First-principles data

With r2SCAN, we obtain for TiSi5O12 (C2) a mean atomic volume of 13.3 Å3/atom.